formula, symmetry, system, experiment, method, work function [eV]
DyAl2Ge2, P-3m1, (0001) surface, -, r2SCAN, 4.13
NiPdGe2, P21/m, "(11-1) surface, no spin", -, r2SCAN, 4.67
rocksalt SnSe, "Fm3̄m, no. 225", (311) surface plane, SnSe (Pnma): work function = 3.9 eV, r2SCAN+rVV10, 4.03
Sc₄Zn, "C2/m, no. 12", (312̄) surface plane, -, PBEsol, 3.44